First-principles data

HISS gives a (100) film of AgZnVO4 (about 8 Å thick) a theoretical direct gap E$_g$,dir of 4.387 eV.
vdW-DF-cx predicts that a (010)-oriented surface of thallic fluoride (Pnma, No. 62) (3.5 Å thick) has a theoretical direct gap E$_g$,dir of 2.615 eV.